DFT results

With PBEsol, we obtain for In3 P4 Tl1 (P3m1) a V/N of 25.8 Å³/atom.
With PBE, we obtain for ordered InTe0.5Se0.25S0.25 (Fmm2) (at p = 4 GPa) a V/N of 26.8 Å³/atom.
Calculations on YIn2AlN4 (Pmm2) with PBEsol (remark: doubtful: the gap is so narrow that the bands may be crossed or inverted) yield a calculated direct band gap of 0.172 eV.
Calculations on La1 O4 Ta1 (P-4m2) (with the lattice vectors of LuTaO4) with PBE yield a calculated bandgap energy of 1.50 eV.
Calculations on Ge2 Sb2 Te5 (Cm) (uniaxial [001] strain of +1.2%) with PET-OMat-S (machine-learned potential) yield a V/N of 32.5 Å³/atom.
With PBEsol, we obtain for an ultrathin sheet of Se2 Ti1 (both in-plane lattice constants changed by +2.4%) a mean density of states in a window of roughly ±0.2 eV centred on E_F of 0.255 states/eV per atom, a total energy per atom referenced to zero strain of 7.727 meV/atom and a mean normal membrane stress (tension positive) of 1.577 N/m.
With rev-vdW-DF2, we obtain for ScB7N8 (Cmm2) an electron effective mass m* of 0.80 m_0.
Calculations on Ge4C (I-4m2) with PET-MAD-S 1.6 (machine-learned potential) yield a V/N of 17.9 Å³/atom.